{"compound": "CrVO₄-III", "method": "r²SCAN", "ΔEf [eV/atom]": -2.5}
{"compound": "MnAcO₃", "space_group": "Pm3̄m", "method": "r²SCAN", "theoretical density [g/cc]": 8.81, "energy of cohesion [eV/atom]": 6.07, "N(EF) [per eV per atom]": 0.10}
{"compound": "Ta2MoB2", "space_group": "P4/mbm", "method": "r²SCAN", "net magnetization [Bohr magnetons per atom]": 0.0}
{"compound": "LiVO₂", "space_group": "C2/m", "method": "r²SCAN+U", "net magnetization [Bohr magnetons per atom]": 0.0}
{"compound": "H₂O", "space_group": "I4₁/amd", "method": "diffusion Monte Carlo on cohesion (with LDA's fixed nodes)", "atomisation energy per atom calculated with diffusion QMC [eV/atom]": 3.54, "observed": "H2O (hexagonal, P63/mmc): cohesive energy = 3.3365 eV per atom (0 K)"}
{"compound": "Li₅CuO₂S", "space_group": "P4/mmm", "method": "r²SCAN", "theoretical density [g/cc]": 2.42, "signed distance to the hull of all other phases (positive above) [meV per atom]": 64, "energy of cohesion [eV/atom]": 3.83}
{"compound": "NaBaTa₂O₆", "space_group": "P6₃/mmc", "method": "r²SCAN", "shear modulus [GPa]": 72, "modulus of elasticity in tension [GPa]": 188}
{"compound": "CsBaNbSe₄", "space_group": "P2₁/m", "method": "PBE", "ΔEf [eV/atom]": -1.3}
{"compound": "CaTiF₅", "space_group": "C2/c", "method": "PBE", "ΔEf [eV/atom]": -3.6}
{"compound": "Cu₂ZnSiTe₄", "space_group": "Pmn2₁", "method": "r²SCAN", "average volume per atom [Å³ per atom]": 27}
{"compound": "AlOF", "space_group": "R3m", "method": "r²SCAN+D4", "net magnetization [Bohr magnetons per atom]": 0.0}
{"compound": "EuPdTl2", "space_group": "Cmcm", "method": "PBE", "ΔEf [eV/atom]": -0.4}